DFT results

Q: What does WC give for InScZn2K2Cl12 (C2) (remark: doubtful: it includes the strain energy of another functional's geometry)?
A: The ΔH_mix relative to KZnInCl6 (P312) and KZnScCl6 (P312) is -0.031 meV per atom.